Computed values

Calculations on HgNpO2(TeO3)2 [C2/m] with HSE06 yield a sizes of the largest moments within atomic spheres (Np) of 0.81 μB.
With HSE06, we obtain for Cr4GeTe8 [F-43m] a theoretical band gap of 0.00 eV.